DFT results

AlB2-type hafnium diboride (space group P6/mmm, No. 191) / PBE / ab-plane ρ × λ: 21.03 10⁻¹⁶ Ω m² / product of resistivity and electron mean free path along the c direction: 22.56 10⁻¹⁶ Ω m² / Poisson's ratio (Voigt–Reuss–Hill average): 0.137 / longitudinal acoustic velocity (polycrystalline average): 7.200 km s⁻¹ / transverse elastic wave velocity in the polycrystal: 4.671 km s⁻¹ / Debye temperature from elastic constants: 709.4 K; vs experiment: Poisson's ratio = 0.12 (298 K), Debye temperature = 550 K
C₂NbTi (space group R3̄m, No. 166) / PBEsol / ab-plane ρ × λ: 10.08 10⁻¹⁶ Ω m² / product of resistivity and electron mean free path along the c direction: 9.801 10⁻¹⁶ Ω m²
CoFe₂Ni (space group I4/mmm, No. 139) / PBEsol / ab-plane ρ × λ: 5.614 10⁻¹⁶ Ω m² / product of resistivity and electron mean free path along the c direction: 9.097 10⁻¹⁶ Ω m²
NiAl3 (space group R-3m) / PBEsol / ab-plane ρ × λ: 11.15 10⁻¹⁶ Ω m² / product of resistivity and electron mean free path along the c direction: 11.66 10⁻¹⁶ Ω m²